First-principles data

[ωB97X-D3(BJ)] formation of Pt(SiCl3)Cl(CO)2 from PtCl2(CO)2 and SiCl2 via gas-phase insertion: Pt Hirshfeld charge (product) = 0.21 e, Si Hirshfeld charge (product) = 0.19 e